{"formula": "Sc6PtZn5", "sg": "Cmmm", "xc": "r²SCAN", "B_0 [GPa]": 91}
{"formula": "NdNiAl4", "sg": "Cmcm", "xc": "r²SCAN", "Ni–Al nearest-neighbor distance [Å]": 2.29, "shortest Al–Al bond length [Å]": 2.59, "Nd–Al nearest-neighbor distance [Å]": 3.05}
{"formula": "C24H30S2Se4", "sg": "P-1", "xc": "r2SCAN+rVV10", "C–H nearest-neighbor distance [Å]": 1.08, "shortest C–C bond length [Å]": 1.37, "C–S nearest-neighbor distance [Å]": 1.71, "C–Se nearest-neighbor distance [Å]": 1.91}
{"formula": "C10H8N2O8", "sg": "P21/c", "xc": "r2SCAN+rVV10", "per-atom electron population of the occupied N(2p) states": 3.1, "mean energy of the filled nitrogen 2p states measured from the valence band edge [eV]": -5.76}
{"formula": "La2BaO4", "sg": "C2/c", "xc": "r2SCAN shifted to the HSE06 gap", "RI (long-wavelength limit)": 1.92, "ε_∞": 3.70, "589 nm refractive index": 1.96, "Δn(λ → ∞)": 0.024, "refractive-index anisotropy at 589 nm": 0.025, "Abbe's number": 35}
{"formula": "In3AsP2", "sg": "Cc", "xc": "r2SCAN+rVV10", "B/G": 2.09, "v_l [km s⁻¹]": 4.66, "v_t [km s⁻¹]": 2.52, "average sound velocity [km s⁻¹]": 2.81, "Debye temperature θ_D [K]": 281, "glass limit of κ_lat [W/mK]": 0.61}
{"formula": "Y12Cu6Ga", "sg": "Im-3", "xc": "r²SCAN", "per-atom electron population of the occupied Ga(4p) states": 2.8, "gallium 4p band centre (filled states only, Fermi level at zero) [eV]": -1.55}
{"formula": "SnGaBr3", "sg": "R3c", "xc": "r²SCAN", "r2SCAN gap without SOC [eV]": 2.99}